Simulation summary

## strontium palladium arsenide (SrPdAs) (space group Cmcm)
SevenNet-0 (machine-learned potential) results
shear modulus (VRH average): 20.98 GPa
Hill-averaged Young's modulus: 56.48 GPa
elastic stiffness coefficient c11: 108.9 GPa
elastic stiffness coefficient c12: 67.73 GPa
elastic stiffness coefficient c13: 37.00 GPa
elastic stiffness coefficient c33: 74.01 GPa

## Hf2Al5Ga (space group C222)
MACE-MPA-0 (machine-learned potential) results
shear modulus (VRH average): 88.06 GPa
Hill-averaged Young's modulus: 210.7 GPa
ω_max(Γ) of the simulation cell: 345.1 1/cm
excess enthalpy over a mechanical mixture of I4/mmm HfGa₃ and I4/mmm HfAl₃: 4.463 meV per atom
Poisson's ratio ν_H in the Hill approximation: 0.197
polycrystalline longitudinal elastic wave velocity v_l: 5.802 km/s

## intermetallic Ni₆CuAgAl₄ (space group I4/mmm)
PET-OMat-S (machine-learned potential) results
shear modulus (VRH average): 41.98 GPa
Hill-averaged Young's modulus: 115.3 GPa
ω_max(Γ) of the simulation cell: 362.2 1/cm
excess enthalpy over a mechanical mixture of P4/mmm Ni₃CuAl₂ and P4/mmm Ni₃AgAl₂: 21.26 meV per atom
Poisson's ratio ν_H in the Hill approximation: 0.374
polycrystalline longitudinal elastic wave velocity v_l: 5.404 km/s

## magnesium hafnium titanium oxide (MgHfTiO₅) (space group Cmc2₁)
SevenNet-0 (machine-learned potential) results
shear modulus (VRH average): 60.33 GPa
Hill-averaged Young's modulus: 159.3 GPa
ω_max(Γ) of the simulation cell: 713.0 1/cm
excess enthalpy over a mechanical mixture of Cmcm MgTi₂O₅ and Cmcm MgHf₂O₅: 12.68 meV per atom
Poisson's ratio ν_H in the Hill approximation: 0.320
polycrystalline longitudinal elastic wave velocity v_l: 6.471 km/s

## SrScIn (space group P4/nmm)
PET-OMAD-S (machine-learned potential) results
shear modulus (VRH average): 17.72 GPa
Hill-averaged Young's modulus: 45.22 GPa
elastic stiffness coefficient c11: 62.89 GPa
elastic stiffness coefficient c12: 9.39 GPa
elastic stiffness coefficient c13: 27.22 GPa
elastic stiffness coefficient c33: 50.23 GPa

## LaFeCN (space group P4/nmm)
PET-OMat-S (machine-learned potential) results
shear modulus (VRH average): 67.60 GPa
Hill-averaged Young's modulus: 178.9 GPa
elastic stiffness coefficient c11: 248.9 GPa
elastic stiffness coefficient c12: 159.1 GPa
elastic stiffness coefficient c13: 116.9 GPa
elastic stiffness coefficient c33: 239.2 GPa

## Ca₂HFCl₂ (space group P4̄m2)
SevenNet-0+D3(BJ) (machine-learned potential) results
shear modulus (VRH average): 28.99 GPa
Hill-averaged Young's modulus: 74.51 GPa
elastic stiffness coefficient c11: 93.70 GPa
elastic stiffness coefficient c12: 33.97 GPa
elastic stiffness coefficient c13: 46.32 GPa
elastic stiffness coefficient c33: 79.54 GPa

## Au3Sn2Ge2 (space group C2/m)
PET-OMat-S (machine-learned potential) results
shear modulus (VRH average): 9.49 GPa
Hill-averaged Young's modulus: 27.04 GPa
Poisson's ratio ν_H in the Hill approximation: 0.425
polycrystalline longitudinal elastic wave velocity v_l: 2.657 km/s
v_t (polycrystal): 0.959 km/s
Debye temperature Θ_D from the average sound velocity: 115.1 K

## V₄ZnGeC₂ (space group P6̄m2)
PET-OMAD-S (machine-learned potential) results
shear modulus (VRH average): 95.55 GPa
Hill-averaged Young's modulus: 240.5 GPa
elastic stiffness coefficient c11: 286.8 GPa
elastic stiffness coefficient c12: 102.6 GPa
elastic stiffness coefficient c13: 116.4 GPa
elastic stiffness coefficient c33: 251.5 GPa

## Zn₂InPN₄ (space group Pmn2₁)
PET-MAD-S 1.6 (machine-learned potential) results
shear modulus (VRH average): 85.42 GPa
Hill-averaged Young's modulus: 220.3 GPa
Poisson's ratio ν_H in the Hill approximation: 0.290
polycrystalline longitudinal elastic wave velocity v_l: 6.937 km/s
v_t (polycrystal): 3.775 km/s
Debye temperature Θ_D from the average sound velocity: 555.2 K

## intermetallic VCr₃Fe₅ (space group Imm2)
MACE-MPA-0 (machine-learned potential) results
shear modulus (VRH average): 87.55 GPa
Hill-averaged Young's modulus: 223.9 GPa
ω_max(Γ) of the simulation cell: 254.2 1/cm
excess enthalpy over a mechanical mixture of I4/mmm VCr₈ and I4/mmm VFe₈: 70.50 meV per atom
Poisson's ratio ν_H in the Hill approximation: 0.279
polycrystalline longitudinal elastic wave velocity v_l: 6.146 km/s

## lithium platinate (Li₂PtO₃) (space group C2/m)
SevenNet-0+D3(BJ) (machine-learned potential) results
shear modulus (VRH average): 42.19 GPa
Hill-averaged Young's modulus: 109.9 GPa
Poisson's ratio ν_H in the Hill approximation: 0.302
polycrystalline longitudinal elastic wave velocity v_l: 4.389 km/s
v_t (polycrystal): 2.337 km/s
Debye temperature Θ_D from the average sound velocity: 370.9 K